DFT results

1. ZnPbF6 (R-3): r²SCAN E_f -2.3 eV atom⁻¹
2. CsAu(IO3)4 (C2): r²SCAN E_f -0.5 eV atom⁻¹
3. potassium lutetium tetrafluoride (Pmma): r²SCAN E_f -3.9 eV atom⁻¹
4. sodium hydroxide (P4/nmm): r2SCAN+rVV10 E_f -1.4 eV atom⁻¹; vs experimental value: NaOH (α, Cmcm): formation enthalpy -426.6 kJ/mol (298 K)
5. GaCsO2 (Pbca): r²SCAN E_f -2.0 eV atom⁻¹
6. ZnTl2Se2 (P-4m2): r2SCAN+rVV10 E_f -0.5 eV atom⁻¹
7. HfSeS2 (Pm): r2SCAN+rVV10 E_f -1.3 eV atom⁻¹
8. Th3C2Te (P-3m1): GGA-PBEsol E_f -0.7 eV atom⁻¹
9. Al2Pt2Ge (P-3m1): r²SCAN E_f -0.7 eV atom⁻¹
10. Lu3Al (P-62m): GGA-PBE E_f -0.1 eV atom⁻¹
11. AuCuSe4 (P2_1/m): r²SCAN E_f -0.1 eV atom⁻¹
12. Y3SeI2 (R-3m): r2SCAN+rVV10 E_f -1.3 eV atom⁻¹